DFT results

ordered Cd0.5Hg0.5S0.25Te0.75 (space group Pmm2, orthorhombic), Se incorporated on the Te sublattice (site 1 of 3), 1 of 12 replaced / r2SCAN meta-GGA / energy of substitution: -0.22 eV
GaPt2Mg (space group I4/mmm, tetragonal), Zn incorporated on the Mg sublattice, 1 of 8 replaced / mBEEF (remark: doubtful: it includes the strain energy of another functional's geometry) / energy of substitution: 0.92 eV
IrFeYSi2 (space group I-4m2, tetragonal), Mn incorporated on the Fe sublattice, 1 of 5 replaced / DFT (PBEsol) / energy of substitution: 0.27 eV
HgCu2SiSTe3 (space group Cm, monoclinic), Sb incorporated on the Te sublattice (site 1 of 2), 1 of 12 replaced / HSE06 hybrid DFT (remark: doubtful: it includes the strain energy of another functional's geometry) / energy of substitution: 1.17 eV
SbTe (space group P-3m1, trigonal), P incorporated on the Sb sublattice (site 2 of 3), 1 of 24 replaced / DFT-LDA (remark: doubtful: it includes the strain energy of another functional's geometry) / energy of substitution: 0.88 eV
SnNi2Sb (space group Pmmn, orthorhombic), As incorporated on the Sb sublattice, 1 of 8 replaced / r2SCAN meta-GGA / energy of substitution: 0.05 eV
layered lithium niobite, Ru incorporated on the Li sublattice, 1 of 8 replaced / r²SCAN-L / energy of substitution: 7.17 eV
ordered ZnS0.4Se0.6 (space group Cm, monoclinic), P incorporated on the Se sublattice (site 2 of 3), 1 of 9 replaced / PET-OMat-S+D3(BJ) (machine-learned potential) / energy of substitution: 1.67 eV
TlPdYb (space group P31m, trigonal), Zn incorporated on the Tl sublattice, 1 of 9 replaced / DFT (PBEsol) / energy of substitution: 0.02 eV
pilsenite (Bi4Te3), Au incorporated on the Bi sublattice (6-fold site), 1 of 16 replaced / LAK / energy of substitution: 0.50 eV
ordered Hf0.6Zr0.4Se1.4Te0.6 (space group P3m1, trigonal), I incorporated on the Se sublattice (site 6 of 7), 1 of 21 replaced / r²SCAN+D3(BJ) / energy of substitution: 0.61 eV
γ-sodium molybdate, Nb incorporated on the Mo sublattice, 1 of 4 replaced / DFT-LDA (remark: doubtful: it includes the strain energy of another functional's geometry) / energy of substitution: 1.19 eV
AuCaSrN (space group P2_1/m, monoclinic), Pb incorporated on the Ca sublattice, 1 of 8 replaced / BEEF-vdW (remark: doubtful: it includes the strain energy of another functional's geometry) / energy of substitution: 1.97 eV
Mg2Cd3Se2Te3 (space group Cm), Sb substituting for Te (site 2 of 3), 1 in 9 / r2SCAN meta-GGA (remark: doubtful) / energy of substitution: 1.92 eV
AlP (space group P42/mnm), S substituting for P, 1 in 32 / WC (remark: doubtful: it includes the strain energy of another functional's geometry) / energy of substitution: 0.14 eV
ordered Hf0.5Zr0.5S0.75Se1.25 (space group P1, triclinic), Br incorporated on the Se sublattice (site 4 of 5), 1 of 10 replaced / mBEEF (remark: doubtful: it includes the strain energy of another functional's geometry) / energy of substitution: -0.03 eV